Simulation summary

## am-InGaZnO4, O atom (bonded to 1 In, 1 Ga and 1 Zn; 3.19 Å from the defect) at interstitial H (charge -1; as H on metal; nearest metals In at 1.8 Å, In at 2.0 Å, Ga at 3.0 Å, Ga at 3.0 Å and In at 3.1 Å)
HSE06 on r²SCAN geometries results
remark: such values missed their lab check; a learned potential made the glass; usually not the lowest form at this charge; includes a lasting rearrangement of the glass
quadrupole coupling C_Q of ¹⁷O: 4.06 MHz